Computed values

the reaction W(C2H5)F3* → WF3* + C2H5* on W(110) | rev-vdW-DF2 | W–C distance in the transition state, breaking bond: 2.39 Å | magnitude of the imaginary frequency at the transition state in the rigid-slab approximation: 97 cm-1 | Bader charge on the adsorbate in the transition state (net): -1.06 e | zero-point vibrational energy correction to the forward reaction barrier: -0.04 eV
clean Si(001)-2×1, with its top layer of As, neutral C atom on Si's site, 2.36 nm² cell | r2SCAN+rVV10 (remark: this method missed its lab check) | segregation energy to the 2nd atomic layer from the 9th (negative = energetically favored): 0.67 eV | E_seg(9→3), inter-row site, negative = favourable: 0.64 eV | E_seg(9→3), site below a dimer row, negative = favourable: -0.91 eV | segregation energy from the ninth to the fourth atomic layer (between the dimer rows), negative if favourable: 0.39 eV | energy change on moving the atom from the ninth to the fourth layer, beneath a dimer row: -0.54 eV | E_seg, 9th → 6th layer (negative if favorable): -0.03 eV
BN (space group F-43m), C on B's site, charge +1, atom: B with 4 N at 1.55 to 1.60 Å, 2.6 Å from the defect | PBEsol ΔSCF on r2SCAN geometries (remark: such values missed their lab check, which had only other elements) | binding-energy shift of the B 1s photoemission peak from its position in the defect-free material: 0.80 eV
β-Si3N4(0001) with 6.0 F and 6.0 NH per nm², band of the bend of NH bonded to two Si (mixed with the antisymmetric Si-N stretch of NH bonded to two Si; 9 modes per cell), lateral cell size 1.5 nm² | r2SCAN+rVV10 | share of the assigned vibration in the band: 79 %
titanium–krypton neutral-atom pair in isolation, lowest of the calculated electronic states | scalar-relativistic r2SCAN | E_HOMO at R = 0.25 Å: -1.91 eV | E_HOMO at R = 0.3 Å: -2.82 eV | E_HOMO at R = 0.35 Å: -3.18 eV | E_HOMO at R = 0.4 Å: -3.88 eV | E_HOMO at R = 0.45 Å: -3.82 eV | E_HOMO at R = 0.5 Å: -3.74 eV
OH adsorbed on Ir(111), with a quarter layer of O in fcc hollows (2×2), coverage 0.98 per nm², intact | RPBE (remark: not checked against measurements) | adsorption energy, defined as E(adsorbate/surface) − E(surface) − E(free adsorbate): -2.37 eV
tetragonal-phase (P4mm) KNbO3(001) with IrO2-terminated SrIrO3(001) top and bottom contacts shorted together, 17 cation planes thick, ending in KO, cubic perovskite SrIrO3 strained to fit the film, abrupt single-domain model, planes counted from the interface that the polarization points away from | r2SCAN+rVV10 (remark: not checked against measurements) | N(EF) in cation plane 1: 0.025 per eV per cation | N(EF) in cation plane 2: 0.022 per eV per cation | N(EF) in cation plane 3: 0.0019 per eV per cation | N(EF) in cation plane 4: 0.00091 per eV per cation | N(EF) in cation plane 5: 3.6e-05 per eV per cation | N(EF) in cation plane 6: 6.1e-05 per eV per cation
N solute at an asymmetric Σ75 (3 -4 0)/(2 -11 10) boundary (θ = 52.2°) in BCC Mo, lowest-energy decoration found, 5.37 solute atoms per nm² | PBEsol (remark: not checked against measurements) | mean segregation energy per solute atom from the most favorable site in bulk Mo, negative if bound: -1.91 eV
Si(100)-(2×1), with one H on each dimer atom, band of the N-C stretch of CH2 bonded to C and N (mixed with the N-C stretch of CH3 bonded to N; skeletal bend at Hf bonded to three N and Si; the higher in wavenumber of 2 such; 3 modes per cell) at the reacting site after the step Si-H* + Hf(NEtMe)4 → Si-Hf(NEtMe)3* + HNEtMe, 1.2 nm² cell | r2SCAN+rVV10 (remark: the product may have lower forms) | intensity-weighted centroid of the harmonic frequencies: 1182 cm-1
CuAl2 (space group I4/mcm), self-supporting film (orientation (101), thickness 3 nm), [1-1-1] transport at 300 K, 48 atomic layers, two Al-terminated surfaces with an as-cut outer Al–Cu interlayer distance of 0.34 Å | r²SCAN (remark: not checked against measurements) | ballistic electrical conductance per unit transverse length: 21.6 G₀/nm | ballistic conductance per unit cross-sectional area: 0.558 ×10¹⁵ S/m² | ballistic conductance per unit area normalised by its bulk value: 0.585 | conductivity normalised by its bulk value at the same constant τ: 0.386
InSb (space group F-43m), under [110] uniaxial tensile stress | RPBE (remark: not checked against measurements) | nominal tensile strain at the stress maximum: 25 %
bare Cu(111), tetrakis(dimethylamido)hafnium adsorbed on a full inhibitor layer of diethyl sulfide (bound by Et2S → C4H9S* + ½ H2; 2.7 per nm²), less one molecule per cell,, 1.48 nm² cell, gas at 10 Pa | transition-state theory on r2SCAN+rVV10 (remark: not checked against measurements; with estimated vibrations) | log10 θ_mol,eq (fractional, non-reactive) at 250 °C: -6.1